Computed values

## a Si dangling bond (backed by two N and one O) with added Br near the interface of Si4O5N2 on Si(001), 4.1 Å into the amorphous Si4O5N2 from interface 1
HSE06 results
remark: one site in one model; the site was built around H, so may be tight; a lower structure may be missing; not checked against measurements
binding energy (positive if bound) relative to a free Br atom (charge 0 before and after): 1.31 eV
binding energy (positive if bound) relative to a free Br atom (Fermi level at the VBM of Si): 1.31 eV
binding energy (positive if bound) relative to a free Br atom (Fermi level at mid-gap of Si): 1.31 eV
binding energy (positive if bound) relative to a free Br atom (Fermi level at the CBM of Si): 1.31 eV

## Ge dangling bond (backed by three O) after Br addition, near the GeO₂/Ge(001) interface, depth in a-GeO₂ = 3.6 Å, relative to interface 2
HSE06 results
remark: one site in one model; the site was built around H, so may be tight; a lower structure may be missing; not checked against measurements
binding energy (positive if bound) relative to a free Br atom (Fermi level at the VBM of Ge): 2.55 eV
binding energy (positive if bound) relative to a free Br atom (Fermi level at the CBM of Ge): 2.53 eV